## Pt2Pd5Al (Pbam), neutral Pt vacancy, 32-atom cell, from the pure elements
SCAN+rVV10 results
remark: doubtful: it includes the strain energy of another functional's geometry
defect formation energy: 1.70 eV